Simulation summary

According to HSE, Ca2ScFe3O8 in Cm has a formation energy of -2.45 eV/atom.
According to r²SCAN, Na2TeF6 in P-31m (P-31m configuration, 33% heteroatomic pairs) has a formation energy of -2.19 eV/atom.
At the optB86b-vdW level, W5Rh in P4/mmm (remark: doubtful: it includes the strain energy of another functional's geometry) shows a formation energy of 0.14 eV/atom.
According to PET-OMat-S (machine-learned potential), Sr2Ca3Pt2 in C2/m has a formation energy of -0.63 eV/atom.
At the LDA level, BaPdIrSi2 in I-4m2 (remark: doubtful: it includes the strain energy of another functional's geometry) shows a formation energy of -0.70 eV/atom.
At the r²SCAN level, YGeNO2 in I212121 shows a formation energy of -2.05 eV/atom.
According to HSE, Hg6TeS5 in P31m (remark: doubtful: it includes the strain energy of another functional's geometry) has a formation energy of -0.20 eV/atom.
According to SevenNet-0 (machine-learned potential), Ti8Pt in I4/mmm (remark: doubtful: it relaxed to a cell whose proportions differ from the given one's by over 8%) has a formation energy of -0.29 eV/atom.
According to MACE-MPA-0 (machine-learned potential), CrRhPtPd in P4mm has a formation energy of -0.15 eV/atom.
At the SevenNet-l3i5 (machine-learned potential) level, MnRuPt6 in Fm-3m shows a formation energy of -0.16 eV/atom.
At the SevenNet-0 (machine-learned potential) level, Ag7Pb3 in C2/m shows a formation energy of 0.07 eV/atom.
At the OFR2 level, NiZn2In in P63/mmc shows a formation energy of -0.09 eV/atom.